G0W0@ωB97X-D3(BJ)//ωB97X-D3(BJ) predicts that gaseous ZnMe2(py) (name: dimethyl(pyridine)zinc) (remark: not checked against measurements) has a binding energy of occupied level 20 (counted from the highest, with levels of like energy grouped) of 20.8 eV, a binding energy of occupied level 21 (counted from the highest, with levels of like energy grouped) of 21.1 eV, a binding energy of occupied level 22 (counted from the highest, with levels of like energy grouped) of 24.8 eV, a binding energy of occupied level 23 (counted from the highest, with levels of like energy grouped) of 25.8 eV and a binding energy of occupied level 24 (counted from the highest, with levels of like energy grouped) of 29.7 eV. G0W0@ωB97X-D3(BJ)//ωB97X-D3(BJ) gives gaseous GaCl3(thf) (name: trichloro(tetrahydrofuran)gallium) (remark: not checked against measurements) a binding energy of occupied level 20 (counted from the highest, with levels of like energy grouped) of 25.1 eV, a binding energy of occupied level 21 (counted from the highest, with levels of like energy grouped) of 26.2 eV, a binding energy of occupied level 22 (counted from the highest, with levels of like energy grouped) of 27.1 eV, a binding energy of occupied level 23 (counted from the highest, with levels of like energy grouped) of 27.2 eV and a binding energy of occupied level 24 (counted from the highest, with levels of like energy grouped) of 33.6 eV.